When the (100) face of Ca<sub>2</sub>Ir<sub>2</sub>Ga (space group Immm) (8.0 Å thin film) is calculated with r2SCAN, the surface energy is 1.28 J/m2.
We ran r2SCAN on WCo<sub>3</sub> (space group Pmmn) and found that its density of states within about 0.2 eV of the Fermi level is 0.562 states/eV per atom, its spin polarisation near the Fermi level is -3.02 % and its largest spin moment on one atom is 1.287 μB.
When the neutral aluminum vacancy (next to 3 Ag and 9 Al) in TiAgAl<sub>3</sub> (space group R3m) (35-atom supercell) is calculated with PBEsol, the density of states within about 0.4 eV of the Fermi level is 0.616 states/eV per atom.
When WMoS3Se (space group P2/m) is calculated with TM, the calculated band gap is 0.90 eV.
When the neutral hydrogen vacancy (site 2 of 2) in Li<sub>3</sub>RhH<sub>4</sub> (space group Cmcm) (48-atom supercell) is calculated with HSE06 (remark: doubtful: the result may have an error that comes from the set-up or the analysis), the largest spin moment on one atom is 0.213 μB.
When a 2D sheet of InSbS<sub>3</sub> (space group C2/m) (N = 2 layers) is calculated with HSE06+D3, the cleavage energy is 0.21 J/m2.
We ran BLYP on a substitutional oxygen impurity at the fluorine site in ZnReF<sub>6</sub> (space group R-3) (with 16.7% oxygen) and found that its calculated widest gap near the Fermi level is 2.291 eV and its calculated gap between filled and empty levels is 0.044 eV.
We ran PBEsol on the (10-10) face of IrPd<sub>2</sub>Te<sub>6</sub> (space group P-31m) (12.3 Å thin film) and found that its calculated band gap is 0.00 eV.